{"formula": "Hf₂In₃Zr₃", "sg": "Immm, orthorhombic", "case": "(001) face", "xc": "RPBE", "RPBE adsorption energy of N [eV]": -1.62}
{"formula": "OScTi", "sg": "P4/nmm, tetragonal", "case": "(001) face", "xc": "RPBE", "RPBE adsorption energy of N [eV]": -0.89}
{"formula": "Co₃GaMn₂", "sg": "Immm, orthorhombic", "case": "(001) face", "xc": "RPBE", "RPBE adsorption energy of N [eV]": -1.15}
{"formula": "C₆Nb₅Ta", "sg": "C2/m, monoclinic", "xc": "RPBE", "RPBE adsorption energy of N [eV]": -0.01}